Calculations on tetragonal K3TaO8 in I-42m, tetragonal ((001)-plane biaxial strain: +1.6%, cell clamped out of plane) with PBEsol yield a me* of 1.47 m_0.

With PBE0, we obtain for orthorhombic HfZrTi2Se8 in C222, orthorhombic a calculated energy band gap of 0.74 eV.